According to r²SCAN, tetragonal dysprosium copper silicide (DyCu2Si2) (space group I4/mmm) has a formation energy of -0.6 eV per atom.

According to HSEsol, rhombohedral Cu12Nb3SbTe16 (space group R3m) (non-spin-polarized) has a formation energy of -0.3 eV per atom.

At the r²SCAN level, hexagonal Co2Ge (space group P63/mmc) (no spin) shows a formation energy of 0.1 eV per atom.

At the r2SCAN+rVV10 level, Tl2CdCl8 (space group C2/m) shows a formation energy of -1.1 eV per atom.

According to r²SCAN, orthorhombic intermetallic Ta13Cr3 (space group Amm2) has a formation energy of 0.1 eV per atom.

At the r2SCAN+rVV10 level, antiperovskite Ca3PbO (space group Pm-3m) shows a formation energy of -1.8 eV per atom.

According to HSE06, cubic cesium gallium oxide (CsGaO2) (space group Fd-3m) has a formation energy of -1.8 eV per atom.

At the B3LYP level, triclinic La16Bi16O47S (space group P1) shows a formation energy of -2.4 eV per atom.

At the HSE06 level, monoclinic ScSbO4 (space group C2/c) shows a formation energy of -2.3 eV per atom.

According to r²SCAN, orthorhombic nickel rhodium germanide (NiRh4Ge2) (space group Pnma) has a formation energy of -0.3 eV per atom.

At the r2SCAN+rVV10 level, monoclinic C12N2F10 (space group C2/c) shows a formation energy of -0.7 eV per atom.

At the r2SCAN+rVV10 level, orthorhombic rubidium tantalum selenide (Rb3TaSe4) (space group Pnma) shows a formation energy of -1.4 eV per atom.